Simulation summary

ordered Ba0.25Sr0.75InP in I4mm, No. 107 by HISS → theoretical band gap 0.00 eV
TaCoIr in Pmma, No. 51, 2:2 superlattice by r²SCAN → mean distance from Co to its 12 nearest neighbours 2.659 Å
tetragonal molybdenum digermanide by LDA → density of states within about 0.4 eV of the Fermi level 0.255 states/eV per atom
PtMn2Ni2 in P4/n, 2 + 2 superlattice by r²SCAN → density of states within about 0.4 eV of the Fermi level 1.372 states/eV per atom